Calculated properties

PBEsol predicts that Ba2CaWS6 [I4/m] (biaxially strained by +3% in the (100) plane) has a c of 10.56 Å, a calculated density of 4.578 g/cm³, a ⟨d_NN⟩ of 2.568 Å, a shortest Ba–neighbor distance in the first coordination shell of 3.152 Å, a maximum distance from Ba to its first-shell neighbors of 3.553 Å and a lattice strain perpendicular to the (100) planes of -2.898 %. PET-MAD-S 1.6+D3(BJ) (machine-learned potential) predicts that AsSbSTe2 [R3m] (external pressure of 4 GPa) has a volume of 25.1 Å³ per atom.